First-principles data

Hf2Cu3Au (P4mm) was studied in r2SCAN, where its N_5d(EF) of Hf in states/(eV·Hf atom) equals 0.67, its N_3d(EF) of Cu in states/(eV·Cu atom) equals 0.064 and its N_5d(EF) of Au in states/(eV·Au atom) equals 0.061.

Within r2SCAN+rVV10 shifted to the HSE06 gap, Rb3La3HfS8 (R-3m) is found to have a RI (long-wavelength limit) of 2.16, an optical permittivity ε_opt of 4.67, a refractive index n (λ = 589 nm) of 2.28, a birefringence in the long-wavelength limit of 0.151, an optical birefringence at 589 nm of 0.194 and an Abbe's number of 12.

Within r2SCAN, CrPd12Ag3 (P4/mmm) is found to have a Fermi-level density of states of 1.22 per eV per atom.

CaMgTaN3 (P21/m) was studied in HSE06, where its theoretical VBM–CBM gap equals 1.9 eV.

Within r2SCAN, Cs2CeGe3O9 (P63/m) is found to have an average volume per atom of 18 Å^3/atom.

BaAg2SnF8 (P2/m) was studied in r2SCAN, where its hole effective mass along [010] equals 2.7 m_0 and its c-axis hole effective mass equals 25 m_0.

Within r2SCAN, GdTaO4 (Cmc2_1) is found to have an average on-site plus induced spin moment μs per Gd of 7 μB.

Ti3Cu2In2 (Cmmm) was studied in r2SCAN, where its magnitude of the In quadrupole coupling constant equals 199 MHz and its maximum indium nuclear quadrupole resonance (NQR) frequency equals 31.3 MHz.

Ca2ScMoO6 (C2/m) was studied in r2SCAN+U shifted to the HSE06 gap, where its n at 589 nm along the indicatrix axis 37° from the crystallographic c axis equals 2.29, its index of refraction at 29° to the b-axis for a wavelength of 589 nm equals 2.29 and its index of refraction at 589 nm along a principal axis tilted 12° from a equals 2.38.

Within r2SCAN, Sc2Mn2Ge2C (I4/mmm) is found to have a N_3d(EF) of Sc in states/(eV·Sc atom) of 0.59, a N_3d(EF) of Mn in states/(eV·Mn atom) of 0.51, a N_4s(EF) of Ge in states/(eV·Ge atom) of 0.014, a N_4p(EF) of Ge in states/(eV·Ge atom) of 0.27 and a N_2p(EF) of C in states/(eV·C atom) of 0.15.

C9H4Cl3IO (P-1) was studied in r2SCAN+rVV10, where its energy above the convex hull equals 406 meV per atom, its cohesive energy equals 4.79 eV/atom, its density equals 2.26 g/cm³ and its ΔEf with SOC equals 0.039 eV/atom.

Mg3Au4In7 (C2/m) was studied in r2SCAN, where its N_5d(EF) of Au in states/(eV·Au atom) equals 0.063, its N_5s(EF) of In in states/(eV·In atom) equals 0.12 and its N_5p(EF) of In in states/(eV·In atom) equals 0.36.

VNi12Ge3 (P4/mmm) was studied in r2SCAN, where its plasma frequency ωp equals 1.99 eV, its r.m.s. Fermi speed equals 2.50 ×10⁵ m/s, its bulk resistivity × electron mean free path equals 32.4 ×10⁻¹⁶ Ω m², its minimum plasma energy ħω_p equals 1.28 eV, its ωp,max equals 2.26 eV and its resistivity–mean free path product along the best axis equals 24.8 ×10⁻¹⁶ Ω m².

Within r2SCAN+rVV10, CsPbBiCl6 (P312) is found to have an in-plane electron effective mass m*ab of 0.76 m_0 and an electron effective mass along the c axis of 1.8 m_0.

Within r2SCAN, La2Ru2CP2 (C2/m) is found to have a stiffness coefficient c44 of 82.5 GPa, a stiffness coefficient c55 of 49.8 GPa, a stiffness coefficient c66 of 55.3 GPa, a stiffness coefficient c15 of -4.1 GPa, a stiffness coefficient c25 of 13.7 GPa and a stiffness coefficient c35 of -14.0 GPa.

Mo2RuB2 (Pnnm) was studied in r2SCAN, where its minimum B–B interatomic distance equals 1.86 Å, its nearest-neighbour Ru–B distance equals 2.17 Å and its nearest-neighbour Mo–B distance equals 2.28 Å.